Simulation summary

In impurity at the coincidence interface of (111)-oriented Cu and (0001)-oriented Ti, one solute atom per 0.66 nm², with Ti strained -0.6% and -0.6% to fit a 4:3 surface-cell match at 30° rotation
functional: RPBE
remark: the same calculation in r2SCAN missed its lab check; an idealized interface, with no sites tried inside the Ti; the conductor would break within itself first
solute-induced change in the work of separation per solute atom in the Rice-Wang model, solute on the Ti side after fracture (negative = embrittling): -0.83 eV

Ru at the coincidence interface of Mo(110) with Ta-terminated WC-type TaN(0001), one solute atom per 1.05 nm², matched at 15:14 surface cells, rotated by 0.4°, TaN strained by 1.4% and -0.7%
functional: DFT-PBEsol
remark: the same calculation in r2SCAN missed its lab check; an idealized interface, with no sites tried inside the TaN
Rice-Wang change in cleavage work per impurity atom (negative when embrittling), impurity left on the TaN side of the cleaved interface: -0.06 eV

F-doped Σ19 (116)[1-10] symmetric tilt grain boundary in bcc W, A = 0.62 nm² per solute
functional: DFT (r2SCAN)
remark: only its sign was checked against measurements; the host has moments that may be an artifact
Rice-Wang ΔW_sep per solute, no solute migration to a better surface site after cleavage (< 0 embrittling): -3.02 eV
change in ideal work of separation per area, solute remaining where cleavage leaves it: -0.78 J m-2

C at the Σ5 symmetric tilt grain boundary on the (210) plane with [001] tilt axis in fcc Ag, A = 0.75 nm² per solute
functional: DFT-PBEsol
remark: only its sign in r2SCAN was checked against measurements
Rice-Wang strengthening energy per solute atom (positive = strengthening, negative = embrittling), solute in its most stable site on either fracture surface: 0.00 eV

interstitial F at the Σ5 (210)[001] symmetric tilt grain boundary in L12 Al3Sc, one solute atom per 1.12 nm²
functional: RPBE
remark: not checked against measurements; on the faces it's nearly two separate defects
Rice-Wang strengthening energy per solute atom (positive = strengthening, negative = embrittling), solute in its most stable site on either fracture surface: -1.77 eV

interstitial O at the coincidence interface of Al3Sc(111) with O-terminated α-quartz SiO2(0001), one solute atom per 0.87 nm², matched at 3:4 surface cells, rotated by 30°, SiO2 strained by 1.7% and 1.7%
functional: RPBE
remark: the same calculation in r2SCAN missed its lab check; an idealized interface, with no sites tried inside the SiO2; the partner has distorted; the fracture surfaces are metastable; may depend strongly on the coverage; a lower structure may exist; the conductor would break within itself first; the bare oxygen-rich face may have a lower form
Rice-Wang change in cleavage work per impurity atom (negative when embrittling), impurity left on the Al₃Sc side of the cleaved interface: 0.39 eV

P on the Ru sublattice at the Σ9 (221)[1-10] symmetric tilt GB of CsCl-ordered RuAl, A = 0.80 nm² per solute
functional: RPBE
remark: not checked against measurements; the fracture surfaces are metastable
Rice-Wang strengthening energy per solute atom (positive = strengthening, negative = embrittling), solute in its most stable site on either fracture surface: -1.70 eV

Ta on the Ti site at the (131) twin boundary in C54 TiSi₂, 0.73 nm² of boundary area per solute atom, cell axes in order of increasing length a, b, c
functional: DFT-PBEsol
remark: not checked against measurements
Rice-Wang ΔW_sep per solute, no solute migration to a better surface site after cleavage (< 0 embrittling): 0.62 eV

Ta-doped Σ3 (111)[1-10] symmetric tilt grain boundary of fcc Rh, A = 0.75 nm² per solute
functional: DFT-PBEsol
remark: only its sign in r2SCAN was checked against measurements
Rice-Wang strengthening energy per solute atom (positive = strengthening, negative = embrittling), solute in its most stable site on either fracture surface: -0.32 eV

interstitial B at the coincidence interface of Pnma NiSi(010) with Ta-terminated WC-type TaN(0001), areal solute density 1/1.42 nm⁻², commensurate 5:19 surface cells, θ = 7.4°, ε(TaN) = 3.5%, -3%
functional: DFT (r2SCAN)
remark: this method missed its lab check; an idealized interface, with no sites tried inside the TaN; the host has moments that may be an artifact; the conductor would break within itself first
Rice-Wang change in cleavage work per impurity atom (negative when embrittling), impurity left on the NiSi side of the cleaved interface: -0.14 eV
change in ideal work of separation per unit area on solute segregation, solute remaining on the NiSi surface: -0.02 J m-2

atom of molybdenum in place of silicon at the coincidence boundary between (0001)-oriented ruthenium and the Si-terminated (111) face of CoSi₂, one solute atom per 0.86 nm², with Ru strained 2% and 2% to fit a 7:13 surface-cell match at 5.2° rotation
functional: DFT-PBEsol
remark: the same calculation in r2SCAN missed its lab check; an idealized interface, with no sites tried inside the Ru; the conductor would break within itself first
solute-induced change in the work of separation per solute atom in the Rice-Wang model, solute on the Ru side after fracture (negative = embrittling): 2.48 eV

Pd impurity at the Sigma 11 (113) symmetric tilt boundary about [1-10] in fcc Ir, A = 0.86 nm² per solute
functional: RPBE
remark: only its sign in r2SCAN was checked against measurements
Rice-Wang strengthening energy per solute atom (positive = strengthening, negative = embrittling), solute in its most stable site on either fracture surface: -0.80 eV

Mg on the Co site at the CSL interface between Si-terminated CoSi₂(111) and Ta-terminated TaN(0001) in the WC structure, areal solute density 1/0.86 nm⁻², commensurate 7:12 surface cells, θ = 10.9°, ε(TaN) = -2.2%, -2.2%
functional: DFT (r2SCAN)
remark: this method missed its lab check; an idealized interface, with no sites tried inside the TaN; the conductor would break within itself first
Rice-Wang change in cleavage work per impurity atom (negative when embrittling), impurity left on the CoSi₂ side of the cleaved interface: -1.35 eV
change in ideal work of separation per unit area on solute segregation, solute remaining on the CoSi₂ surface: -0.25 J m-2

Se at the coincidence interface of Cu(111) with N-terminated TiN(111), one solute atom per 0.66 nm², matched at 4:3 surface cells, rotated by 30°, TiN strained by -2.4% and -2.4%
functional: DFT (r2SCAN)
remark: this method missed its lab check; an idealized interface, with no sites tried inside the TiN
solute-induced change in the work of separation per solute atom in the Rice-Wang model, solute on the Cu side after fracture (negative = embrittling): -2.53 eV
work of separation with solute minus that without, per area (solute on the Cu side of the fracture): -0.61 J m-2

Si_Cu substitution at the metastable configuration of the coincidence-site-lattice interface between Al-terminated θ-CuAl₂(001) and N-terminated WC-type TaN(0001), areal solute density 1/1.08 nm⁻², commensurate 3:15 surface cells, θ = 15°, ε(TaN) = 0.1%, -3.7%
functional: DFT-PBEsol
remark: the same calculation in r2SCAN missed its lab check; an idealized interface, with no sites tried inside the TaN; the clean interface may be only metastable; a lower structure may exist; the fracture surfaces are metastable; a lower, rearranged form isn't counted; may depend strongly on the coverage; the conductor would break within itself first
Rice-Wang change in cleavage work per impurity atom (negative when embrittling), impurity left on the CuAl₂ side of the cleaved interface: 0.57 eV

interstitial N at the coincidence interface of NiAl(110) with N-terminated wurtzite AlN(000-1), one solute atom per 0.93 nm², matched at 8:11 surface cells, rotated by 12.4°, AlN strained by 3.7% and -2.7%
functional: DFT (r2SCAN)
remark: this method missed its lab check; an idealized interface, with no sites tried inside the AlN; on the faces it's nearly two separate defects; the conductor would break within itself first
Rice-Wang change in cleavage work per impurity atom (negative when embrittling), impurity left on the NiAl side of the cleaved interface: 0.08 eV
change in ideal work of separation per unit area on solute segregation, solute remaining on the NiAl surface: 0.01 J m-2